DFT (r2SCAN) run on AgHgCdTe3 in C2/m finished: ΔHf = -0.2 eV atom⁻¹
DFT (r2SCAN) run on niobium oxytrifluoride (NbOF3) in Imm2 finished: ΔHf = -3.2 eV atom⁻¹
DFT (r2SCAN) run on AgInGeS4 in Pnma finished: ΔHf = -0.4 eV atom⁻¹
DFT (r2SCAN) run on Ta4C3N in Pm-3m finished: ΔHf = -0.8 eV atom⁻¹
DFT (r2SCAN) run on Ta4Sn2C3 in P-3m1 finished: ΔHf = -0.5 eV atom⁻¹
r²SCAN+rVV10 run on K2S11 in C2 finished: ΔHf = -0.3 eV atom⁻¹
r²SCAN+rVV10 run on yttrium monosilicide (YSi) in I41/amd finished: ΔHf = -0.9 eV atom⁻¹ [experiment: YSi (Cmcm): formation enthalpy -135 kJ/mol (298 K)]
r²SCAN+rVV10 run on BC2N in Pmm2 finished: ΔHf = -0.5 eV atom⁻¹
r²SCAN+rVV10 run on scandium(III) sulfide (Sc2S3) in P21/m finished: ΔHf = -2.2 eV atom⁻¹ [experiment: Sc2S3 (Fddd): formation enthalpy -1171.5 kJ/mol (298 K)]
DFT (r2SCAN) run on cubic hafnium(IV) nitride in I-43d finished: ΔHf = -1.8 eV atom⁻¹
DFT (r2SCAN) run on Fe5SiN6 in C2 finished: ΔHf = -0.3 eV atom⁻¹
r²SCAN+rVV10 run on tin sesquiselenide (Sn2Se3) in Pnma finished: ΔHf = -0.5 eV atom⁻¹